First-principles data

Fe5MnPdPt (Amm2, no. 38) by r²SCAN -> electronic DOS in a window of about ±0.4 eV centered on the Fermi energy 0.621 states/eV per atom, spin polarization ratio near the Fermi energy -54.74 %, maximum local spin moment 3.824 μ_B